First-principles data

Formula	Space group	System	Theory	Remark	Result
tetragonal AgRhMg₅	P4/mmm	Pb substituting for Ag (Pb_Ag), 1 out of 4	AM05	-	DOS within ~0.4 eV of EF 0.403 states/eV per atom
orthorhombic ZnNi₂La₂	Immm	(100) surface plane, 4.3 Å thick film	r²SCAN	-	surface energy per unit area 0.93 J/m^2
trigonal Sn₂ZrO₆	P-31m	neutral O monovacancy (V_O), 27-atom simulation cell	r²SCAN	-	mean radial displacement of the defect's first coordination shell (positive outward) -0.053 Å; maximum atomic displacement in the host lattice 0.159 Å
rhombohedral BeK₂Rb₂As₂	R-3m	(11-20) surface plane, 14.2 Å thick film	r²SCAN+D4+SOC	doubtful: it includes the strain energy of another functional's geometry	surface energy per unit area 0.35 J/m^2
trigonal Sn₆InCu₃Au₂	P-3m1	-	PET-OMat-S (machine-learned potential)	-	incompressibility 66 GPa
trigonal NbHfVC₃	P3m1	-	MACE-MPA-0 (machine-learned potential)	-	ΔHf -0.61 eV per atom
monoclinic AuAgV₄S₈	Cm	-	GGA-PBEsol	-	DOS within ~0.4 eV of EF 0.584 states/eV per atom; mixing enthalpy with respect to Imm2 V₂AuS₄ and Imm2 V₂AgS₄ -1.901 meV/atom
orthorhombic AlAgTeSe	I2₁2₁2₁	-	r²SCAN	-	volume per atom 27.6 Å3/atom